[isotropic Eliashberg theory in PBEsol] Pd6NiSe4 (space group P2_12_12): isotropic Migdal–Eliashberg critical temperature = 0.2 K